Calculated properties

With LAK on r²SCAN geometries, we obtain for a Ga atom (bonded to 4 O; 3.78 Å from the defect) at interstitial H (charge -1; as H on metal; nearest metals Ga at 1.7 Å, In at 2.0 Å, In at 2.7 Å, Ga at 3.1 Å and Ga at 3.1 Å) in amorphous InGaZnO4 (cooled at 270 K/ps) (remark: such values missed their lab check; a learned potential made the glass; usually not the lowest form at this charge; the sign means little, as η is near 1) a ⁷¹Ga C_Q of 12.7 MHz.
Calculations on a Ga atom (neighbours O at 1.80, 1.83, 1.85 and 1.86 Å; nearest metal Ga at 2.80 Å; 2.16 Å from the defect) at an O vacancy (charge +2; the missing O was bonded to 4 Ga; nearest metals Ga at 2.2 Å, Ga at 2.2 Å, Ga at 2.5 Å, Ga at 2.7 Å and Ga at 3.5 Å) in indium gallium oxide (amorphous, 1 In per 5 Ga) with LAK on r²SCAN geometries (remark: such values missed their lab check; a learned potential made the glass) yield a ⁷¹Ga C_Q of -16.9 MHz and an asymmetry parameter of the nuclear quadrupole interaction of 0.54.